DFT results

compound  space group  functional  E$_{form}$ [eV per atom]
Sn$_2$Sr$_3$O$_7$  Cmcm  HSE06 hybrid DFT  -2.37